AlNY3 (Pm-3m, cubic)
functional: r2SCAN+rVV10
volume: 21.5 Å³ per atom

Ga2O7Si2 (C2/m, monoclinic)
functional: DFT (PBEsol)
volume: 10.4 Å³ per atom

AgGaTe3Zn (Cm, monoclinic)
functional: DFT (PBEsol)
volume: 29.2 Å³ per atom

Ag2ScSn (P4/mmm, tetragonal)
functional: DFT (PBEsol)
volume: 19.2 Å³ per atom